Calculated properties

PBEsol gives substitutional N in Si-I (neutral, off-center N, 1 unpaired electron) (remark: from a small supercell, whose images affect the defect strongly; sensitive to a small gap between the defect's levels) a N–Si bond-stretching force constant k (3 closest Si among the neighbours of N and of its original site) of 7.8 eV/Å² and a longitudinal spring constant between nitrogen and its 4th nearest silicon atom among the neighbors of its relaxed and initial positions of 0.3 eV/Å².